{"formula": "rhombohedral Ga2N", "sg": "No. 166", "xc": "PET-MAD-S 1.6 (machine-learned potential)", "remark": "without LO-TO splitting", "highest zone-center phonon [cm⁻¹]": 281}
{"formula": "hexagonal divanadium nitride", "xc": "r²SCAN", "remark": "without LO-TO splitting", "highest zone-center phonon [cm⁻¹]": 672}
{"formula": "BSeF", "sg": "Amm2", "case": "on the lattice of BSF", "xc": "r2SCAN+D3(BJ)", "remark": "without LO-TO splitting", "highest zone-center phonon [cm⁻¹]": 1361}
{"formula": "monoclinic Cu2HgSiSeS2Te", "sg": "No. 8", "case": "-1.5% [100] uniaxial strain", "xc": "HSE06", "remark": "without LO-TO splitting", "highest zone-center phonon [cm⁻¹]": 477}